{"compound": "O on S's site near the interface of amorphous HfO2 on monolayer MoS2", "system": "2.1 Å into the monolayer MoS2 from interface 1, at a site bonded to 3 Mo", "method": "TASK", "remark": "one site in one model; shallow levels aren't counted", "equilibrium defect charge for any Fermi-level position within the band gap of monolayer MoS2 [e]": 0.00}